Calculated properties

Within GW (G0W0@r²SCAN), BaV2O2F8 (space group P-1) is found to have a theoretical bandgap energy of 6.7 eV.

intermetallic Ag3Au4In2 (space group C2/m, #12) was studied in r2SCAN, where its elastic constant C46 equals -8.1 GPa.

Within r2SCAN, RbTl(SH)2 (space group I4/m) is found to have a V/N of 22 Å^3/atom.

Within r²SCAN+rVV10, potassium cadmium uranium selenide (K2CdU2Se6) (space group C2/m, #12) is found to have a U-projected spin moment magnitude from a calculation with spin-orbit coupling of 1.88 μ_B and a total spin moment (SOC included) of 3.78 μB per formula unit.

intermetallic InGa2Sn2 (space group P4/mbm, #127) was studied in r2SCAN, where its heat of formation equals 0.2 eV atom⁻¹.

Within HSE06, tribarium tungstate (space group C2/m, #12) is found to have a theoretical lowest direct bandgap of 4.44 eV, a bandgap calculated with spin–orbit coupling (SOC) of 4.02 eV and a theoretical spin-orbit-corrected direct band-gap energy of 4.42 eV.

Within r2SCAN, intermetallic SrCaLa14 (space group P4/mmm, #123) is found to have an average Bader volume per Sr atom of 25.9 Å³, an average Bader volume per Ca atom of 20.4 Å³ and an average Bader volume per La atom of 42.4 Å³.

Within r²SCAN+U, MgVP4O12 (space group C2/c) is found to have a density of states effective mass for electrons of 0.34 mₑ, an electron effective density of states (Nc) at room temperature of 4.9e+18 cm⁻³, an energy offset of the next same-spin conduction band of 0.61 eV, an energy of the opposite-spin conduction band minimum above the CBM of 0.09 eV, an effective mass of holes of 13 mₑ and a valence-band density-of-states effective mass of 8.4 mₑ.